Computed values

According to DD-PBE0, a defect of charge +2 consisting of holes self-trapped as a peroxide in an amorphous oxide of indium, gallium and zinc in the atomic ratio 3:1:2 (on atoms within a few Å of an O site at the top of the valence band, originally bonded to Zn at 1.95 Å, Zn at 2.00 Å, In at 2.08 Å, Zn at 2.39 Å, Fermi level at the conduction band minimum, against the perfect film) (remark: a learned potential made the glass; not checked against measurements, and a related check on crystals missed; one site in one model) has a charged-state formation energy (q = +2) of 2.65 eV.
According to rev-vdW-DF2, Mo(CH3NCH2)(N(CH3)2) adsorbed on Si-terminated tetragonal MoSi2(112) has a Bader net charge Q_ads of -0.98 e, a ΔΦ (after minus before adsorption) at one adsorbate per 1.24 nm² of -0.96 eV and a largest harmonic frequency of the adsorbed species of 3048 cm-1.
At the HSE06 on r²SCAN geometries level, a Zn atom (bonded to 4 O; 3.85 Å from the defect) at interstitial H (charge -1; as H on metal; nearest metals Ga at 1.6 Å, In at 2.2 Å, Zn at 2.5 Å, In at 3.4 Å and Ga at 3.5 Å) in amorphous 1:1:4 indium-gallium-zinc oxide (remark: such values missed their lab check; a learned potential made the glass; usually not the lowest form at this charge; includes a lasting rearrangement of the glass; the sign means little, as η is near 1) shows a C_Q (e²qQ/h) of ⁶⁷Zn of -19.3 MHz.
According to RPBE//rev-vdW-DF2, an adlayer of atomic Si on Ni/Si-terminated NiSi(010) (axes b < a < c) (slab cell with a surface area of 1.16 nm²) (remark: not checked against measurements; at best metastable in rev-vdW-DF2) has an E_form per adsorbate (mean, 15.6 nm⁻², reference states SiH4(g), H2(g)) of -0.03 eV and an E_form per adsorbate (mean, 17.3 nm⁻², reference states SiH4(g), H2(g)) of 0.11 eV.